Computed values

Task: estimate the DFT (r2SCAN) result for Rb2CaMgF6 [Fm-3m, No. 225].
Answer: electron band mass 0.49 m0

Task: estimate the r²SCAN+D3(BJ) result for zinc [C2/m, No. 12].
Answer: mean density of states in a window of roughly ±0.2 eV centred on E_F 0.173 states/eV per atom, mean Fermi speed 13.87 10⁵ m/s, Drude plasma energy ħω_p averaged over directions 8.867 eV, bulk resistivity × MFP, directional mean 9.936 10⁻¹⁶ Ω m² and structural energy difference ΔE relative to the hcp phase 16.81 meV/atom
As measured, Zn (P63/mmc) has a plasma energy of 10.01 eV.

Q: What does DFT (r2SCAN) give for ordered In0.5Ga0.25Al0.25As [Amm2, No. 38]?
A: The atomic volume is 26 Å³ per atom.

Task: estimate the hybrid DFT (HSE06) result for marcasite FeTe2 [Pnnm] (at 4.5 GPa).
Answer: calculated lowest direct band-gap energy E_dir 1.405 eV

Task: estimate the LDA (VWN) result for ZnSc2GeO6 [P-3m1, No. 164].
Answer: calculated energy gap 0.0 eV

Task: estimate the hybrid DFT (HSE06) result for 27R-silicon carbide (-1% uniaxial strain along [0001]).
Answer: calculated lowest direct band-gap energy E_dir 4.235 eV
When unstrained SiC (3C, F-43m) is measured, the smallest direct gap is 6.0 eV (298 K).

Q: What does DFT (PBEsol) give for tribarium silicate [P-43m, No. 215]?
A: The bulk modulus is 82 GPa.

Q: What does vdW-DF3-opt1 give for Mg4AuGa [I422, No. 97]?
A: The calculated energy gap is 0.0 eV.

Task: estimate the GFN1-xTB (tight binding) result for ordered InAs0.5P0.25Sb0.25 [I-4, No. 82] (+1% biaxial strain in the (001) plane) (remark: without LO-TO splitting).
Answer: ω_max(Γ) 315 cm^-1

Task: estimate the SevenNet-l3i5 (machine-learned potential) result for Ga4SiO4 [I-4].
Answer: formation energy -1.1 eV atom⁻¹

Task: estimate the DFT (PBEsol) result for PtTe5 [P-1, No. 2].
Answer: atomic volume 28 Å³ per atom

Q: What does DFT (PBEsol) give for CoRu3Pd4Si4 [I-42m, No. 121] (remark: doubtful: the cell and its end members may not have kept one structure)?
A: The ΔE_mix vs. P4/nmm CoPdSi and P4/nmm RuPdSi is 5.493 meV/atom.

Task: estimate the SCAN+rVV10 result for Al2Se5 [C2/m, No. 12].
Answer: atomic volume 25 Å³ per atom

Q: What does DFT (r2SCAN) give for PtNiCuAl2 [Cm, No. 8]?
A: The mean density of states in a window of roughly ±0.4 eV centred on E_F is 0.436 states/eV per atom.

Task: estimate the PET-OMAD-S (machine-learned potential) result for Sc2Cu2GeSn [P3m1].
Answer: G_H 64.47 GPa, VRH Young's modulus 158.7 GPa, second-order elastic constant C11 193.1 GPa, second-order elastic constant C12 80.34 GPa, second-order elastic constant C13 47.58 GPa and second-order elastic constant C33 158.9 GPa

Task: estimate the DFT (r2SCAN) result for SrLi2Al3 [P6/mmm].
Answer: density ρ 2.466 g/cm3, average nearest-neighbor distance 2.857 angstrom, length of lattice vector a 5.594 angstrom, c-axis length 4.532 angstrom and mean distance d_avg of the 6 nearest atoms from the Li site 2.783 angstrom